crystal & symmetry & system & method & remark & result & experiment \\
\hline
(100)-oriented O2 Zr1 surface & P4$_{2}$/nmc & 3.6 Å film & DFT-PBE & doubtful: it includes the strain energy of another functional's geometry & surface energy 0.83 J/m² & O2 Zr1 (tetragonal, P42/nmc): mean surface energy = 0.9 J/m² (nanostructure, surface enthalpy, nanocrystalline samples, area from XRD crystallite size, oxide melt solution calorimetry) \\
Sn2GeSe6 & P-31m & sheet, 2 layers & PBEsol+D3(BJ) & - & ionization energy 5.71 eV & - \\